According to r2SCAN+rVV10, monoclinic barium gold arsenide (BaAu4As2) (C2/m) has an interband imaginary permittivity ε″ at 3 eV of 12 and an interband imaginary permittivity ε″ at 5 eV of 6.9.

According to DFT (r2SCAN), monoclinic Y2Cu2Au intermetallic (C2/m) has an interband imaginary permittivity ε″ at 0.5 eV of 91, an interband imaginary permittivity ε″ at 0.75 eV of 60, an interband imaginary permittivity ε″ at 1 eV of 42, an interband imaginary permittivity ε″ at 1.25 eV of 29, an interband imaginary permittivity ε″ at 1.5 eV of 21 and an interband imaginary permittivity ε″ at 2 eV of 11.

According to DFT (r2SCAN), tetragonal Ca5AgZn2 intermetallic (I4/mcm) has an interband imaginary permittivity ε″ at 3 eV of 1.6 and an interband imaginary permittivity ε″ at 5 eV of 3.4.

According to DFT (r2SCAN), cubic YbRu intermetallic (Pm-3m) has an interband imaginary permittivity ε″ at 3 eV of 8.8 and an interband imaginary permittivity ε″ at 5 eV of 13.

At the DFT (r2SCAN) level, MgWPt6 (Fm-3m) shows an interband imaginary permittivity ε″ at 3 eV of 19 and an interband imaginary permittivity ε″ at 5 eV of 7.1.

At the DFT (r2SCAN) level, orthorhombic magnesium rhodium telluride (Mg5Rh6Te) (Cmmm) shows an interband imaginary permittivity ε″ at 0.5 eV of 38, an interband imaginary permittivity ε″ at 0.75 eV of 31, an interband imaginary permittivity ε″ at 1 eV of 34, an interband imaginary permittivity ε″ at 1.25 eV of 24, an interband imaginary permittivity ε″ at 1.5 eV of 23 and an interband imaginary permittivity ε″ at 2 eV of 19.

According to DFT (r2SCAN), CuZn15 (P-6m2) has an interband imaginary permittivity ε″ at 3 eV of 14 and an interband imaginary permittivity ε″ at 5 eV of 2.3.

At the DFT (r2SCAN) level, orthorhombic copper tin germanide (Cu6SnGe) (Pmm2) shows an interband imaginary permittivity ε″ at 3 eV of 14 and an interband imaginary permittivity ε″ at 5 eV of 7.2.

According to DFT (r2SCAN), tetragonal yttrium copper phosphide (YCu4P3) (P4/nmm) has an interband imaginary permittivity ε″ at 3 eV of 17 and an interband imaginary permittivity ε″ at 5 eV of 7.8.

According to DFT (r2SCAN), monoclinic BaAgAl intermetallic (P21/c) has an interband imaginary permittivity ε″ at 0.5 eV of 55, an interband imaginary permittivity ε″ at 0.75 eV of 40, an interband imaginary permittivity ε″ at 1 eV of 34, an interband imaginary permittivity ε″ at 1.25 eV of 30, an interband imaginary permittivity ε″ at 1.5 eV of 21 and an interband imaginary permittivity ε″ at 2 eV of 13.

According to DFT (r2SCAN), hexagonal scandium selenide (Sc8Se) (P-62m) has an interband imaginary permittivity ε″ at 3 eV of 9.1 and an interband imaginary permittivity ε″ at 5 eV of 5.4.

According to DFT (r2SCAN), rhombohedral ScZrPTe (R3m) has an interband imaginary permittivity ε″ at 0.5 eV of 67, an interband imaginary permittivity ε″ at 0.75 eV of 37, an interband imaginary permittivity ε″ at 1 eV of 27, an interband imaginary permittivity ε″ at 1.25 eV of 21, an interband imaginary permittivity ε″ at 1.5 eV of 17 and an interband imaginary permittivity ε″ at 2 eV of 9.7.

According to DFT (r2SCAN), orthorhombic Zr2Ni3 intermetallic (Fdd2) has an interband imaginary permittivity ε″ at 3 eV of 19 and an interband imaginary permittivity ε″ at 5 eV of 9.0.

At the r2SCAN+rVV10 level, rhombohedral indium zirconium sulfide (InZrS2) (R-3m) shows an interband imaginary permittivity ε″ at 0.5 eV of 15, an interband imaginary permittivity ε″ at 0.75 eV of 17, an interband imaginary permittivity ε″ at 1 eV of 22, an interband imaginary permittivity ε″ at 1.25 eV of 9.7, an interband imaginary permittivity ε″ at 1.5 eV of 5.1 and an interband imaginary permittivity ε″ at 2 eV of 3.2.

At the DFT (r2SCAN) level, monoclinic magnesium palladium silicide (MgPdSi2) (P21/m) shows an interband imaginary permittivity ε″ at 3 eV of 19 and an interband imaginary permittivity ε″ at 5 eV of 7.7.

According to DFT (r2SCAN), orthorhombic platinum rhodium telluride (PtRh2Te2) (Ibam) has an interband imaginary permittivity ε″ at 3 eV of 13 and an interband imaginary permittivity ε″ at 5 eV of 7.5.